Bi2Se2Te (space group R3m) / PET-OMat-S+D3(BJ) (machine-learned potential) / mean κ_lat (T = 300 K): 1.875 W/(m K) / in-plane (⊥ c) lattice thermal conductivity at 300 K: 2.303 W/(m K) / c-axis lattice thermal conductivity at 300 K: 1.021 W/(m K) / mean phonon thermal conductivity κph at 300 K, excluding phonon-isotope scattering: 1.884 W/(m K) [lab value: Bi2Se2Te (R-3m): thermal conductivity 1.45 W/(m K) (n-type, conductivity 8.3e4 S/m), thermal conductivity 1.45 W/(m K) (n-type)]
CuScBiCrO6 (space group Cm) / r²SCAN (remark: doubtful: the cell and its end members may not have kept one structure) / E_mix (ref. CuBi2CrO6 and CuSc2CrO6, both C2/m): 18.83 meV per atom
Al3PtNb2 (space group P6_3/mmc) / PET-OMat-S (machine-learned potential) / cell volume per atom: 15.9 Å³/atom
Rb2InBr5 (space group P4/mmm) / PBEsol+D3(BJ) (remark: doubtful) / mh* (harmonic average over directions): 0.941 mₑ